First-principles data

Crystal  System  Functional  Remark  d(Al–C) [Å]  d(Al–Cl) [Å]  d_min(Al_ads–Si_surf) [Å]  Al-Si bond length to surface (max) [Å]  Height relative to the topmost heavy atom of the surface before adsorption [Å]
bare Si(111), with adatoms and rest atoms (2×2)  Al atom (in CH3AlCl; bonded to C and Cl, and to 2 Si of the surface) of reacted AlMe2Cl (split into CH3AlCl (on Si) and CH3 (on Si)), coverage 0.65 per nm²  r²SCAN+rVV10  the real surface's full reconstruction is left out; other products may be lower  1.95  2.46  2.54  2.55  0.8